First-principles data

Q: What does DFT-HSE06 give for Hf on Al's site next to a vacancy of N in wurtzite AlN (P63mc) (charge 0, spin 1, about Cs symmetry, nucleus: Al with 4 N at 1.89 to 1.93 Å, 4.82 Å from the atom with the most spin) (remark: the isotropic part lacks core polarization)?
A: The isotropic hyperfine parameter a for ²⁷Al is 6.16 MHz and the ²⁷Al dipolar hyperfine coupling b (A∥ = a_iso + 2b) is 0.61 MHz.

Q: What does r²SCAN+rVV10 give for monoclinic (P21/c) Hf0.5Zr0.5O2 with Gd on 12.5% of the cation sites and F on 6.25% of the anion sites (stress-free, one quasi-random Hf14Zr14Gd4O60F4 cell)?
A: The average Bader charge per Gd atom is 2.21 e, the average Bader charge per Hf atom is 2.72 e, the average Bader charge per Zr atom is 2.68 e, the average Bader charge per O atom is -1.36 e and the average Bader charge per F atom is -0.81 e.

Task: estimate the HSE06 on r²SCAN geometries result for a Ga atom (bonded to 4 O; 3.05 Å from the defect) at an O vacancy holding two H (charge 0; as two H on metals; the missing O was bonded to 2 Ga and 1 Zn; nearest metals Ga at 1.7 Å, Zn at 1.8 Å, Ga at 2.1 Å, Ga at 3.0 Å and Ga at 3.3 Å) in amorphous Ga-Zn-O with Ga:Zn = 2:1 (remark: such values missed their lab check; a learned potential made the glass).
Answer: ⁷¹Ga quadrupolar coupling constant C_Q -22.3 MHz

Q: What does HSE06 on r²SCAN geometries give for an O atom (bonded to 2 In and 2 Ga; 3.44 Å from the defect) at an O vacancy (charge 0; the missing O was bonded to 2 In, 1 Ga and 1 Zn; nearest metals Zn at 1.5 Å, Ga at 1.7 Å, In at 2.2 Å, In at 2.7 Å and In at 3.2 Å) in non-crystalline In–Ga–Zn oxide with [In]:[Ga]:[Zn] = 3:2:1 (remark: such values missed their lab check; a learned potential made the glass)?
A: The oxygen-17 quadrupolar coupling C_Q is 3.35 MHz.

Q: What does DFT-HSE06 give for the (Al(B)–B(N)) defect complex in hexagonal BN (at the measured lattice, charge -1, spin 1/2, about Cs symmetry, nucleus: B with 3 B at 1.62 to 1.82 Å and 1 Al at 1.91 Å, part of the defect and with the most spin)?
A: The boron-11 quadrupole coupling constant (QCC) is 2.72 MHz, the asymmetry parameter η is 0.40, the spin-up minus spin-down electron count in the atom's Voronoi cell is 0.513 electrons, the spin-up minus spin-down s occupation in the atom's PAW sphere is 0.043 electrons and the p-projected spin magnetization within the atom's PAW sphere is 0.274 electrons.

Q: What does r²SCAN+rVV10 give for polar orthorhombic HfO2 (space group Pca2_1) with 6.25% of the cations replaced by Ca and 12.5% by Nb (stress-free, one quasi-random Hf26Nb4Ca2O64 cell, single domain, axis 1 the long one and 3 along the polarization as counted from fluorite) (remark: not checked against measurements; linear only in small strains)?
A: The piezoelectric strain constant d33 is -2.2 pm/V, the piezoelectric strain constant d31 is -3.0 pm/V, the piezoelectric strain constant d32 is -2.0 pm/V, the piezoelectric strain constant d15 is -1.0 pm/V, the piezoelectric strain constant d24 is 16.6 pm/V and the substrate-clamped piezoelectric response d33,f along c is -3.83 pm/V.

Task: estimate the DFT-r2SCAN result for an O atom (bonded to 2 In and 2 Ga; 3.71 Å from the defect) at an O vacancy holding one H (charge -1; as H on metal; the missing O was bonded to 3 Ga; nearest metals Ga at 1.7 Å, Ga at 2.0 Å, Ga at 2.2 Å, Ga at 3.0 Å and Zn at 3.3 Å) in a-InGaZnO4 (cooling rate 3 K/ps) (remark: such values missed their lab check; a learned potential made the glass; metals trap two of the electrons, and in HSE06 such forms are almost never as stable as charge +1).
Answer: oxygen-17 quadrupolar coupling C_Q 3.12 MHz and electric field gradient asymmetry parameter 0.27

Task: estimate the harmonic transition-state theory on r²SCAN+rVV10//rev-vdW-DF2 result for the reaction Rh(acac)(cod)* → Rh(cyclo[CH2CH2CHCHCH2CHCHCH])(acac)* + H* on Rh(211) precovered with 5.6 Al per nm² (1.78 nm² cell, acac: acetylacetonate, cod: 1,5-cyclooctadiene) (remark: the same calculation in rev-vdW-DF2 missed its lab check on clean surfaces' barriers; the slab's lower magnetic state isn't used; may be too fast, as any rise to the separated fragments isn't counted).
Answer: log10 of the reactive uptake coefficient per gas-surface collision at T = 300 °C 0.0

Q: What does DD-r²SCAN give for Ru(Cd) in zinc-blende CdTe (F-43m, No. 216) (net spin 0 μB at charge +2 and 1 μB at charge +1)?
A: The transition level ε(+1/+2) measured from the VBM is 0.30 eV and the transition level ε(+1/+2) measured down from the CBM is 1.50 eV.

Task: estimate the RPBE//rev-vdW-DF2 result for SiH3SiH2 adsorbed on a silicon-terminated Mo3Si(110) slab precovered with 14.8 fluorine atoms per nm² (1.35 nm² cell) (remark: the same calculation in rev-vdW-DF2 missed its lab check on clean surfaces; the surface itself rearranges; the layer rearranges into a higher form than its reference, and a lower one may exist; an adsorbate has partly split; the layer has a lower arrangement that the search missed; may include a further rebuilding of the surface).
Answer: change in adsorption energy relative to the clean surface (positive = weaker binding) 2.06 eV

Task: estimate the RPBE//rev-vdW-DF2 result for the reaction Co(EtCp)2* → Co(cyclo[C(CHCH3)CHCHCHCH])(EtCp)* + H* on Si-terminated CoSi2(111) precovered with 4.0 CH3 per nm² (1.49 nm² cell) (remark: includes a transfer of charge that depends on the cell, and is probably overstated; the reactant is unbound in this method, so this means little).
Answer: energy barrier for the surface reaction from the adsorbed initial state 1.20 eV

Task: estimate the r²SCAN+rVV10 result for a gain peak (mostly the O-H stretch of weakly hydrogen-bonded OH bonded to Si; the lower in wavenumber of 2 such) in the infrared difference spectrum (after less before, reacting groups only, field normal to the surface, 20 cm-1 line width) of the step Sn-O-H* + HfCl4 → Sn-O-HfCl3* + HCl (earlier: SnCl4 binds at O-H and loses Cl as HCl, then H2O replaces the grafted group's Cl with OH, releasing HCl (three times)) on alpha-cristobalite SiO2 (101) surface carrying 4.9 × 10¹⁴ single silanols/cm² (1.6 nm² cell) (remark: not checked against measurements; the product may have lower forms).
Answer: height-matched single-line IR intensity gained per simulation cell 170 km/mol